Simulation summary

## Zr2SnS6 (P-3m1, no. 164)
PBEsol+SOC results
calculated energy band gap: 0.8 eV

## ZnHgS2 (I-42d, no. 122)
optB88-vdW results
Voigt–Reuss–Hill shear modulus: 20.93 GPa
polycrystalline Young's modulus (Hill): 56.37 GPa
stiffness matrix element C11: 81.72 GPa
stiffness matrix element C12: 53.47 GPa
stiffness matrix element C13: 52.33 GPa
stiffness matrix element C33: 72.80 GPa

## Cd6HfO8 (Fm-3m, no. 225), on the lattice of Ca6HfO8
HSE results
remark: without LO-TO splitting
highest phonon wavenumber at q = 0 (without LO–TO splitting): 600 cm-1

## Zn3HfTi2N6 (C2/m, no. 12)
HSE results
calculated energy band gap: 1.8 eV

## Mg6SiAl (P4/mmm, no. 123)
PET-MAD-S 1.6 (machine-learned potential) results
min. optical phonon freq. at Γ (imag. as negative): 134.6 cm-1

## Cr5Ta (P6/mmm, no. 191)
OFR2 results
formation enthalpy: 0.3 eV per atom

## ScAlGe (P-62m, no. 189)
DFT-LDA results
density of electronic states g(E) within roughly 0.2 eV on either side of the Fermi level: 0.432 states/eV per atom

## In4N2PAs (I-42m, no. 121)
HSE results
remark: without LO-TO splitting
highest phonon wavenumber at q = 0 (without LO–TO splitting): 477 cm-1